Simulation summary

rev-vdW-DF2 run on amorphous SiO2 with a surface OH density of 4.1 nm⁻², band of the Si-O stretch of OH bonded to Si (mixed with the bend of OH bonded to Si; the higher in wavenumber of 2 such; one mode per cell) at the reacting site before the step O-H* + O-Ru(C5H5)* → (O)2Ru* + CpH (earlier: RuCp2 binds at O-H and loses Cp as CpH), 1.5 nm² cell (remark: not checked against measurements; one small patch, and a learned potential made the glass) finished: infrared intensity (per cell, field normal to the surface) = 33 km/mol